Calculated properties

According to r2SCAN-L, Au3Pd2La3 (No. 63) (remark: doubtful: it includes the strain energy of another functional's geometry) has an enthalpy of formation of -0.9 eV/atom.
At the DD-r2SCANH level, As substituting for Se in W2SeTe3 (P-3m1) (1 in 8) (remark: doubtful) shows a net spin magnetic moment per cell of 0.500 Bohr magnetons and a largest on-site spin moment of 0.090 Bohr magnetons.
According to optB88-vdW, SnIn7Rh2Ca2 (No. 8) (distant dopant pair) has an electronic density of states near the Fermi level (within about 0.4 eV) of 0.304 states/eV per atom.
According to HSE, the (110) surface of RbTlS (C2/m) (16.8 Å film) has a valence band maximum below the vacuum level of 4.0 eV.
At the HSE level, the (001) surface of ZrTaN3 (Pnma) (12.0 Å film) shows a mean distance to the closest neighbouring atom of 2.062 Å, a film thickness measured between the outermost atomic centers of 11.72 Å and a minimum atomic pair distance r_min of 1.966 Å.
According to HSE, the point defect Pt(Pd) (site 1 of 4) in Ag2Pd9Nb (No. 123) (substituted fraction x = 1/18) has an electronic density of states near the Fermi level (within about 0.4 eV) of 0.510 states/eV per atom.
At the TPSS level, CsH2AsO4 (Fdd2) shows a me* of 0.55 mₑ.
According to WC, the ScSH (11-20) surface (No. 187) (8.7 Å slab) has an E_vac − E_CBM of 3.5 eV.